gas-phase dissociative ionization e⁻ + TaCl4(Me-amd) → TaCl3(Me-amd) + Cl⁺ + 2 e⁻, Me-amd: N,N'-dimethylacetamidinato by r2SCAN-D4//ωB97X-D3(BJ) (remark: not checked against measurements) -> thermodynamic threshold energy at 0 K 17.09 eV
the aqueous cleavage of the Si-Si bond of SiHF-Si on an edge of a ten-atom cage cut from silicon and capped with H, as on a (100) face (a cluster model of silicon) by acid hydrolysis with H3O⁺, 3 further explicit waters, etchant at 1 mol/L, a second alternative to the lowest path found, associative path by PBE0-D3(BJ)/SMD//B3LYP-D4 (remark: this method missed its lab check; rough, as a constrained structure stands in for a saddle; probably too high, as the hydronium must stay beside the bond) -> ΔG‡(25 °C, largest rise from reactants or any earlier minimum) 156.1 kJ/mol
pristine (110) surface of rutile SnO2, ordered monolayer of the sulfonic acid C18H38O3S (R-SO3H → RSO3* + H*, R = octadecyl, H* on a surface anion), coverage 3.11 molecules nm⁻², 2 per surface cell by BEEF-vdW on rev-vdW-DF2 geometries (remark: not checked against measurements; sensitive to the slab's thickness) -> SAM formation energy per molecule vs the unfunctionalized surface and gas-phase precursor (negative if exothermic) -3.30 eV
wurtzite AlN [P63mc], Ca on Al's site next to interstitial H, charge +1, C1 symmetry, local vibrational mode: the highest of 3, mainly a stretch of N-H by r2SCAN -> ν_anh(0→1) of the uncoupled mode 3181 cm^-1, anharmonic v = 0 → 2 transition wavenumber 6199 cm^-1, anharmonic fundamental frequency with H replaced by D 2352 cm^-1, anharmonic H/D frequency ratio 1.353, relative anharmonic shift from the harmonic wavenumber -4.7 %
atomic N on acac-precovered Ru(0001) (2.5 acac/nm²), 1.59 nm² cell, acac: acetylacetonate by RPBE//rev-vdW-DF2 (remark: the same calculation in rev-vdW-DF2 missed its lab check on clean surfaces) -> energy of formation from NH3(g) and H2(g) 0.08 eV
OsAl [Pm-3m], Cu migration by the vacancy mechanism, on Al's site, paired with a vacancy of Al by RPBE on r2SCAN geometries (remark: not checked against measurements; an upper bound; a lower path may be missing; activation energies built on it missed their lab check) -> migration energy for three-dimensional diffusion 3.06 eV, E_saddle,max (solute hops) − E_min (solute–vacancy pair) 1.15 eV
wurtzite gallium nitride, Si_Ga–Va_Ga center, charge 0, C1 symmetry, local vibrational mode: the 4th highest of 7 by r2SCAN (remark: the ground state's spin is unsure; may lie within the host's longitudinal optical band) -> harmonic vibrational wavenumber 751 cm^-1
reaction Sc(Me-amd)3* → Sc(CH3NC(CH3)NCH2)(Me-amd)2* + H* on Sc/Si-terminated ScSi(010) (axes c < a < b), Me-amd: N,N'-dimethylacetamidinate by r2SCAN+rVV10//rev-vdW-DF2 (remark: this method puts whole depositions too far uphill) -> reaction energy with each species adsorbed separately 0.01 eV
amorphous phase of In-Ga-Zn-O with 1:3:2 cation stoichiometry, O atom (neighbours Ga at 1.84 Å (which has 4 O), Zn at 2.01 Å (4 O), In at 2.05 Å (5 O)), defect-free, melt-quenched sample 5, broadened by 1 eV, energy scale aligned to the experimental peak of ZnO by r2SCAN with a full core hole (remark: not checked against measurements; a learned potential made the glass) -> O K-edge XANES peak height (absolute cross section, peak 1 of 2) 1.14 Mb, cross section at the 2nd of 2 maxima in the O K-edge NEXAFS 0.38 Mb
a bilayer of MoSiGeN4 (N-Ge-N-Mo-N-Si-N from the bottom) on MoSiGeN4 (N-Si-N-Mo-N-Ge-N from the bottom) in AbBcBbA BcCaCcB stacking, sites lettered from the bottom, anions in capitals by HSE06-D3(BJ) on r2SCAN+rVV10 geometries (remark: not checked against measurements) -> out-of-plane potential difference (top minus bottom, in vacuum) 90.1 mV
a single Sb adatom at a close-packed step of W(110) by transition-state theory on r2SCAN+rVV10 (remark: this method missed its lab check on barriers; the slab's magnetism may be an artefact; the prefactor is assumed, and may be tenfold off) -> rate constant k(25 °C) per path for descent of the step by the exchange mechanism 4e-17 s⁻¹, rate constant k(100 °C) per path for descent of the step by the exchange mechanism 2.4e-11 s⁻¹, rate constant k(250 °C) per path for descent of the step by the exchange mechanism 8.8e-05 s⁻¹, rate constant k(400 °C) per path for descent of the step by the exchange mechanism 0.39 s⁻¹
gaseous Ni(EtCp)Cl by ωB97X-D3(BJ) -> μ 4.10 D